Computed values

Crystal, Symmetry, System, Theory, Remark, Result
rhombohedral As4 Cd1 Ga4 S1, R3m, "(11-20)-oriented surface, terminated by As4 Cd1 Ga4 S1 over As4 Cd1 Ga4 S1", r2SCAN meta-GGA, -, half the trace of the surface stress tensor (tensile positive) 0.5 N/m
Ni0.333Zn2.667V2O8, Cmce, random alloy, r2SCAN+U, -, volume per atom 11.0 Å3/atom
monoclinic Ba2 O3 Zn1, C2/c, zinc monovacancy, r2SCAN with HSE06 band edges, further charges may be stable, number of unpaired electrons per defect of charge +1 1; number of unpaired electrons per defect of charge -1 1; number of unpaired electrons per defect of charge -2 0.00
CuAlBr4, P-42c, "O on Br's site, in equilibrium with the phases into which the crystal would decompose", r2SCAN+rVV10 with HSE06 band edges, -, energy of defect formation with the Fermi level at the gap centre 2.38 eV